DFT results

crystal, space group, functional, result
La2Ag5Al3, P-4m2, DFT-r2SCAN, zz component of the La electric-field-gradient tensor in its principal axis system 4.13 ×10²¹ V/m²; η of the EFG at La 0.02; absolute value of the nuclear quadrupole coupling constant of lanthanum 20.6 MHz; maximum lanthanum nuclear quadrupole resonance (NQR) frequency 4.41 MHz
SnZn3Cs2As4, C222, r²SCAN+rVV10, formation energy from the elements -0.46 eV atom⁻¹
Ga2Cu4MnSc, P4/mmm, DFT-r2SCAN, elastic shear modulus 46.6 GPa; modulus of elasticity 124 GPa; Poisson ratio 0.33; volumetric mass density 7.45 g/cm³; bulk modulus −V(∂P/∂V) 121 GPa; AU 2.8
Ca(H2PO4)2·H2O, P-1, r²SCAN+rVV10 shifted to the HSE06 gap, n(589 nm) at 37° from the b axis 1.52; refractive index at 47° from [001] at a wavelength of 589 nm 1.54; refractive index at 589 nm in a direction 37° from the a axis 1.56